[r²SCAN+rVV10] Ag_2 cluster supported on a MoSe2 monolayer, most stable three-dimensional or standing geometry: min. d(Ag–Ag), intracluster = 2.54 angstrom, shortest adsorbate–Se(surface) distance = 2.63 angstrom, Σq_Bader over the cluster atoms = 0.05 e, Σm_Hirshfeld over the cluster atoms (spin only) = 0.0 Bohr magnetons, binding energy of the cluster to the surface, relative to the free cluster in the same frozen geometry (positive if bound) = 0.84 eV